Calculated properties

[r2SCAN] YMgRh3Zn intermetallic in R3m: average volume per atom = 17 Å³/atom
[r2SCAN] lutetium ruthenium oxide Lu2RuO5 in P21/c: average volume per atom = 12 Å³/atom
[r2SCAN] manganese iron oxide Mn2Fe2O7 in Fd-3m: average volume per atom = 10 Å³/atom
[r2SCAN] barium copper oxide Ba4CuO4 in Cmc21: average volume per atom = 20 Å³/atom